compound  symmetry  system  method  remark  result  experiment
trigonal Ga<sub>2</sub>Zn<sub>2</sub>YLa  #164  -  HSE06  doubtful: it includes the strain energy of another functional's geometry  formation energy -0.7 eV per atom  -
orthorhombic SiN  No. 58  -  GW (G₀W₀@r2SCAN)  -  calculated band gap 3.2 eV  -
rhombohedral YZnPTe  No. 166  -  rev-vdW-DF2  -  density of states within about 0.2 eV of the Fermi level 0.091 states/eV per atom  -
hexagonal CuNiSn  No. 189  -  PBEsol  -  density of states within about 0.2 eV of the Fermi level 0.451 states/eV per atom  -
Cd4ZnSe5  I-4  -  HSE06  -  mean electron effective mass 0.11 electron masses  -
Co4PtRh3  R3m  at 10 GPa  r²SCAN  -  density of states within about 0.2 eV of the Fermi level 1.067 states/eV per atom; spin polarisation near the Fermi level -34.43 %; largest spin moment on one atom 2.076 μB  -
GaS  P63/mmc  started as NiAs type  r²SCAN  -  volume 18 Å³ per atom  -
trilayer nickelate La<sub>4</sub>Ni<sub>3</sub>O<sub>8</sub>  -  -  PBEsol+DMFT  -  largest lasting moment of a d shell in the paramagnet 0.485 μB; largest instantaneous moment of a d shell 1.055 μB; mass enhancement of the quasiparticles 3.321  -
monoclinic Ca<sub>5</sub>S<sub>4</sub>Se  No. 12  +2.25% [001]/[010] shear strain  HSE06  -  calculated band gap 3.2 eV  -
rhombohedral FeCo<sub>3</sub>Au<sub>3</sub>  No. 160  -  PBEsol  -  formation energy 0.3 eV per atom  -
monoclinic NaGaCl<sub>3</sub>Br  No. 8  -  r²SCAN  -  shortest distance from Br to its first shell of neighbours 2.330 Å; longest distance from Br to its first shell of neighbours 2.330 Å  -
rock-salt InP  -  -  PBEsol  -  density of states within about 0.2 eV of the Fermi level 0.526 states/eV per atom; mean Fermi velocity 7.596 10⁵ m/s; shear modulus (Hill average) 39.48 GPa; Young's modulus (Hill average) 102.7 GPa; elastic constant C11 173.4 GPa; elastic constant C12 42.37 GPa  InP (F-43m): shear modulus = 34 GPa, Young's modulus = 86 GPa